Calculated properties

Formula	System	Theory	Remark	Surface density of contacts between the film's O and the electrode's Ti [per nm²]	Shortest distance from a film oxygen atom to an electrode titanium atom [Å]	⟨d⟩ of O(film)–Ti(electrode) contacts [Å]	Surface density of contacts between the film's Zr and the electrode's Ti [per nm²]	Shortest distance from a film zirconium atom to an electrode titanium atom [Å]	⟨d⟩ of Zr(film)–Ti(electrode) contacts [Å]
TiN/o-ZrO2/TiN stack in short circuit ((001)-oriented Pca2_1 film, Ti-terminated (111) electrodes)	8 cation planes thick, rock-salt TiN strained to fit the film, abrupt single-domain model, polarization counted from cubic fluorite, with 1/2 N added for each outermost cation at its top interface, polarized toward the top interface, at the interface that the polarization points away from	r²SCAN+rVV10	not checked against measurements	22.5	2.08	2.15	25.0	2.90	3.43